DFT results

a-Si$_3$N$_4$ with 4.3 NH$_2$/nm² and 4.3 NH/nm², reaction N-H* + Y(MeCp)3 → N-Y(MeCp)2* + MeCpH (Y(MeCp)3 = tris(methylcyclopentadienyl)yttrium), 1.16 nm² cell
functional: r2SCAN+rVV10
remark: its edge-sharing tetrahedra may be unusually reactive; one patch of a glass that a learned potential made; the reference surface relaxed to a lower form; the slab has a lower form
Y–N bond length of the newly formed bond in the product: 2.22 angstrom